Calculated properties

trigonal bismuth triselenide [P-3m1, No. 164] | r2SCAN+rVV10 and r2SCAN | average ħω_LO: 19 meV
rhombohedral B6Ba2CoO12 [R-3, No. 148] | r2SCAN+U | vibrational contribution to the free energy at 50 K: 107 meV per atom | vibrational contribution to the free energy at 100 K: 105 meV per atom | vibrational contribution to the free energy at 200 K: 97 meV per atom | vibrational contribution to the free energy at 298 K: 83 meV per atom | vibrational contribution to the free energy at 600 K: 11 meV per atom | vibrational contribution to the free energy at 1000 K: -134 meV per atom